| Compound | Space group | System | Functional | Remark | Result |
|---|---|---|---|---|---|
| MoZrCS | P6̄m2 | P-6m2 order with 0% unlike pairs | PET-MAD-S 1.6 (machine-learned potential) | - | enthalpy of formation -0.92 eV/atom |
| tantalum(III) nitride | P6₃/mmc | - | PET-OMat-S (machine-learned potential) | without LO-TO splitting | highest optical phonon frequency at Γ 501 cm⁻¹ |